First-principles data

MS0 run on AgCuAl2Se4 (I-42m), (100) surface, 11.2 Å film finished: conduction band minimum below the vacuum level = 4.80 eV
HISS+SOC run on monoclinic CuSe2Cl (#14), atomically thin sheet, 3L finished: conduction band minimum below the vacuum level = 4.88 eV
rev-vdW-DF2 run on rhombohedral Mg2SeI2 (#166), atomically thin sheet, 2L finished: conduction band minimum below the vacuum level = 3.72 eV
TASK run on orthorhombic InAuTe2 (#49), atomically thin sheet, 2L finished: conduction band minimum below the vacuum level = 3.82 eV
GAM run on AlPSiS, neutral V_Si in a sheet, 48-atom simulation cell (remark: doubtful) finished: conduction band minimum below the vacuum level = 5.47 eV
r2SCAN run on tetragonal HgCs2F4 (001) surface (#139), 7.1 Å thick finished: conduction band minimum below the vacuum level = 2.38 eV
r2SCAN run on trigonal CoRaO6At (11-20) surface (#149), 5.2 Å thick finished: conduction band minimum below the vacuum level = 4.91 eV
r2SCAN+rVV10+SOC run on SnZr4Se10, atomically thin sheet finished: conduction band minimum below the vacuum level = 5.42 eV
r2SCAN+D3(BJ) run on orthorhombic AuKSe (010) surface (#63), 16.3 Å thick finished: conduction band minimum below the vacuum level = 2.27 eV
PBEsol run on cubic Na2KSb (110) surface (#225), 13.6 Å thick finished: conduction band minimum below the vacuum level = 2.86 eV; vs experiment: Na2KSb (Fm-3m): electron affinity 1 eV
PBEsol run on orthorhombic AgCaSb (010) surface (#62), 6.8 Å thick finished: conduction band minimum below the vacuum level = 3.82 eV
LAK run on BaAgBi (P63/mmc), (11-20) surface, 9.8 Å film finished: conduction band minimum below the vacuum level = 3.14 eV
HSE06 run on rhombohedral SnPb3S3Se (11-20) surface (#160), 8.4 Å thick finished: conduction band minimum below the vacuum level = 3.10 eV
rVV10 run on ilmenite TiSnO3, atomically thin sheet, 2L finished: conduction band minimum below the vacuum level = 3.31 eV
HSE12s run on hexagonal AuAgCa2As2 (11-20) surface (#187), 8.8 Å thick (remark: doubtful: this k-mesh is coarse for a metal) finished: conduction band minimum below the vacuum level = 3.32 eV
TM run on monoclinic Ga2HgSe2 (010) surface (#12), 9.3 Å thick finished: conduction band minimum below the vacuum level = 4.09 eV
r2SCAN run on tetragonal Ag2AuSiSe4 (100) surface (#121), 11.5 Å thick finished: conduction band minimum below the vacuum level = 5.83 eV
PBEsol run on NiGaO3 (R-3), (001) surface, 8.8 Å film finished: conduction band minimum below the vacuum level = 5.13 eV
optB86b-vdW run on germanium ditelluride (GeTe2), (001)-oriented film, thickness t ≈ 12 Å finished: conduction band minimum below the vacuum level = 4.96 eV
PBEsol run on Cs2TlSb (Imm2), (100) surface, 13.8 Å film finished: conduction band minimum below the vacuum level = 1.70 eV
HSE06 run on CaTlI3, Pb substituting for Tl in a sheet, 1 in 6 finished: conduction band minimum below the vacuum level = 2.77 eV
r2SCAN run on trigonal TlScGeCl6 (11-20) surface (#149), 13.4 Å thick finished: conduction band minimum below the vacuum level = 3.46 eV
LDA run on monoclinic magnesium molybdate (MgMoO4) (#15), atomically thin sheet, 2L finished: conduction band minimum below the vacuum level = 4.96 eV
r2SCAN run on AgTaO3 (P4/mbm), (101) surface, 4.8 Å film (remark: doubtful: the cells may differ in a second way, such as a distortion that only some of them made, so their differences needn't come from the stated change) finished: conduction band minimum below the vacuum level = 3.85 eV